Within r2SCAN+rVV10, an unsupported 6-cation-layer (001) slab cleaved from ferroelectric o-HfO₂ (Pca21) (polar axis along c, uptake of 2 HCl per face per 26 Å² cell, face polarity as cut) (remark: not checked against measurements; the film left that phase as it relaxed, and what it became depends on the search) is found to have a bulk-referenced out-of-plane strain between cation planes 2 and 3 (labeled from the face with positive bound polarization charge) of 7.0 %, a bulk-referenced out-of-plane strain between cation planes 3 and 4 (labeled from the face with positive bound polarization charge) of -7.6 % and a bulk-referenced out-of-plane strain between cation planes 4 and 5 (labeled from the face with positive bound polarization charge) of 7.0 %.